Simulation summary

crystal	space group	theory	shear modulus [GPa]	elastic modulus [GPa]	experiment
CaAlGe2	P-3m1	r2SCAN	41	100	-
Re4PrSi2	Cmmm	r2SCAN	117	288	-
Sn4Ni3	C2/m	r2SCAN	55	143	shear modulus = 45 GPa, Young's modulus = 133.3 GPa (298 K)
Co3VSc2	R-3m	r2SCAN	66	174	-
TiCrSbO6	P-42_1m	r2SCAN+U	113	290	-
Bi4Te5Se	C2/m	r2SCAN+rVV10	18	45	-
ordered HoGe0.25Si0.75	Pmm2	r2SCAN	69	167	-
Rh2Er5O12	C2/m	r2SCAN	76	199	-
CrFe3Zn2O8	R-3m	r2SCAN+U	76	200	-
ZnCo4Hf3	R-3m	r2SCAN	79	204	-
HgBeS2	I-42d	r2SCAN	35	91	-
Mo5Ta3	Immm	r2SCAN	110	289	-